DFT results

Formula; System; Method; Remark; Vacuum-level shift upon adsorption (vs. the adsorbate-free surface) [eV]
α-cristobalite SiO2(101) slab with single (Q3) silanols at a coverage of 4.9 nm⁻²; adsorbed product of the step O-Hf(C5H5)(NMe2)2* + NH3 → O-Hf(C5H5)(NH2)(NMe2)* + HNMe2 (earlier: HfCp(NMe2)3 binds at O-H and loses NMe2 as HNMe2), at a coverage of 0.61/nm²; r²SCAN on r²SCAN+rVV10 geometries; the product may have lower forms; -0.73
clean (100) surface of silicon with p(2×2) ordering of buckled dimers; adsorbed product of the step MoO2Cl2 → MoO2Cl* + Cl*, at a coverage of 0.85/nm²; r²SCAN on r²SCAN+rVV10 geometries; the product may have lower forms; 0.31